Simulation summary

- TiMo3S2Se6 (Cm): r2SCAN+D3(BJ) average DOS within approximately ±0.4 eV of the Fermi level 0.292 states/eV per atom
- InAl3As3Sb (P3m1), neutral As-on-Sb antisite, 32-atom cell: evGW0@PBEsol calculated maximum bandgap in the neighbourhood of the Fermi energy 1.208 eV, calculated energy gap between occupied and unoccupied states 1.208 eV
- CaZnP (C2/m), (001) surface plane, 12.5-Å-thick slab: LDA+U (remark: doubtful: it includes the strain energy of another functional's geometry) E_surf 0.61 J/m²
- Cu3NbSe3Te (R3m), S-for-Te substitution, 1 out of 4: HSE06 hybrid DFT calculated maximum bandgap in the neighbourhood of the Fermi energy 1.952 eV, calculated energy gap between occupied and unoccupied states 1.952 eV
- BaZn6Si2 (P4/mmm): optPBE-vdW average DOS within approximately ±0.4 eV of the Fermi level 0.284 states/eV per atom
- Na2Li2NpO5 (Cm), (010) surface plane, 4.5-Å-thick slab: CHGNet 0.3.0 (machine-learned potential) E_surf 0.34 J/m²
- Ta2Nb5 (R-3m), (0001) surface, 13.3 Å film: vdW-DF3-opt2 calculated band gap 0.00 eV
- Au6Ag5Sn, slab model of the (010) surface, thickness ≈ 9 Å, indexed as {11-20} in the underlying hexagonal cell, Pd substituted for the outermost Ag: HSE06 hybrid DFT calculated band gap 0.00 eV